DFT results

Al(CH3) adsorbed on Al/Ni-terminated NiAl(110) precovered with 5.3 Al(CH3) per nm² (0.94 nm² cell) was studied in rev-vdW-DF2, where its shortest bond from adsorbate Al to surface Ni equals 2.34 Å, its shortest bond from adsorbate Al to surface Al equals 2.79 Å, its Al-C bond length within the adsorbate equals 1.97 Å and its C-H bond length within the adsorbate equals 1.10 Å.